Computed values

rhombohedral SnSiGe2 (R3m), neutral germanium-on-tin antisite defect (Ge_Sn) (site 2 of 2), cell size N_atoms = 32 by GGA-PBEsol => average outward displacement of the defect's nearest neighbors -0.118 Å, maximum host-atom displacement 0.167 Å
auricupride (AuCu3), neutral gold vacancy (V_Au), cell size N_atoms = 32 by GGA-PBEsol => average outward displacement of the defect's nearest neighbors -0.070 Å, maximum host-atom displacement 0.070 Å